Computed values

At the GGA-PBE level, neutral selenium on the lead site (site 3 of 3) in Pb5Se8Sn3 (P2/m) (32-atom cell) (remark: doubtful) shows a total spin magnetic moment of the cell of 0.186 Bohr magnetons and a highest spin magnetic moment among all atomic sites of 0.083 Bohr magnetons.

At the GGA-PBE level, a sulfur-for-bromine substitution in tetragonal BrGdO (1 in 8) shows a total spin magnetic moment of the cell of 57 Bohr magnetons and a highest spin magnetic moment among all atomic sites of 6.775 Bohr magnetons.

According to PBE0, an arsenic-for-sulfur substitution (site 2 of 2) in GaIn3S2Se2 (P3m1) (1 in 8) (remark: doubtful) has a total spin magnetic moment of the cell of 0.500 Bohr magnetons and a highest spin magnetic moment among all atomic sites of 0.128 Bohr magnetons.

At the r²SCAN level, neutral magnesium on the lanthanum site (10-fold site) in La4MgOS6 (P63mc) (24-atom cell) (remark: doubtful) shows a total spin magnetic moment of the cell of 0.407 Bohr magnetons and a highest spin magnetic moment among all atomic sites of 0.042 Bohr magnetons.

According to optB88-vdW, a neutral vacancy on the chromium sublattice in O3-CrKS2 (28-atom cell) has a total spin magnetic moment of the cell of 15 Bohr magnetons and a highest spin magnetic moment among all atomic sites of 2.621 Bohr magnetons.

According to GGA-PBEsol, Hf substituting for Sc (site 1 of 2) in Sc2InAlO6 (R3) (1 in 8) (remark: doubtful) has a total spin magnetic moment of the cell of 0.478 Bohr magnetons and a highest spin magnetic moment among all atomic sites of 0.155 Bohr magnetons.

At the PBE+D3(BJ) level, Bi substituting for Sn in BaSnF4 (P4/nmm) (1 in 4) (remark: doubtful) shows a total spin magnetic moment of the cell of 0.333 Bohr magnetons and a highest spin magnetic moment among all atomic sites of 0.025 Bohr magnetons.

At the r²SCAN level, an antimony-for-germanium substitution in ordered Ge0.5Si2.5N4 (R-3m) (1 in 4) (remark: doubtful) shows a total spin magnetic moment of the cell of 0.333 Bohr magnetons and a highest spin magnetic moment among all atomic sites of 0.044 Bohr magnetons.

At the vdW-DF2 level, neutral sulfur on the molybdenum site (next to 3 S and 3 Se) in ordered MoS0.5Se1.5 (P3m1) (24-atom cell) (remark: doubtful: the moment doesn't fit the electron count, so bands are partly filled on this k-mesh) shows a total spin magnetic moment of the cell of 0.632 Bohr magnetons and a highest spin magnetic moment among all atomic sites of 0.110 Bohr magnetons.

At the r²SCAN level, an yttrium-for-zirconium substitution in t-O2Zr (1 in 8) shows a total spin magnetic moment of the cell of 0.992 Bohr magnetons and a highest spin magnetic moment among all atomic sites of 0.078 Bohr magnetons.

At the GGA-PBEsol level, a tin-for-bismuth substitution in BiNa3O4 (P2/c) (1 in 4) shows a total spin magnetic moment of the cell of 1 Bohr magnetons and a highest spin magnetic moment among all atomic sites of 0.307 Bohr magnetons.

According to r²SCAN, a neutral vacancy on the tin sublattice in P2SnZn (P-4m2) (32-atom cell) (remark: doubtful: the moment doesn't fit the electron count, so bands are partly filled on this k-mesh) has a total spin magnetic moment of the cell of 2.881 Bohr magnetons and a highest spin magnetic moment among all atomic sites of 0.273 Bohr magnetons.

At the r²SCAN+rVV10 level, a neutral vacancy on the aluminum sublattice (next to 3 C and 2 O) in Al2CO (P-6m2) (32-atom cell) shows a total spin magnetic moment of the cell of 1 Bohr magnetons and a highest spin magnetic moment among all atomic sites of 0.152 Bohr magnetons.

According to PBE+D3(BJ), neutral selenium on the antimony site (site 2 of 4) in ordered Sb2Te2.5Se0.5 (P1) (30-atom cell) (remark: doubtful) has a total spin magnetic moment of the cell of 0.496 Bohr magnetons and a highest spin magnetic moment among all atomic sites of 0.091 Bohr magnetons.

At the vdW-DF2 level, a hydrogen-for-fluorine substitution in CrF3 (R-3c) (1 in 24) shows a total spin magnetic moment of the cell of 24 Bohr magnetons and a highest spin magnetic moment among all atomic sites of 2.769 Bohr magnetons.

At the AM05 level, an oxygen-for-nitrogen substitution in NY (P63/mmc) (1 in 24) (remark: doubtful) shows a total spin magnetic moment of the cell of 0.274 Bohr magnetons and a highest spin magnetic moment among all atomic sites of 0.010 Bohr magnetons.